HCl-covered GaAs(110) (6.7 HCl/nm², initially bare) (A = 1.35 nm² per surface cell) was studied in r²SCAN+rVV10 (remark: a rebuilt layer, which a real surface needn't reach; this method missed its lab check on level shifts), where its E_v of the slab's upper half relative to E_vac equals -4.76 eV and its lowest unoccupied state in the upper half of the slab, referenced to the vacuum level equals -3.10 eV. diamond(100)-(2×1), with one H on each dimer atom, after replacing 15.8 H per nm² by Br (1.01 nm² cell) was studied in r²SCAN+rVV10 (remark: a rebuilt layer, which a real surface needn't reach; this method missed its lab check on level shifts), where its E_v of the slab's upper half relative to E_vac equals -5.46 eV and its lowest unoccupied state in the upper half of the slab, referenced to the vacuum level equals -4.04 eV.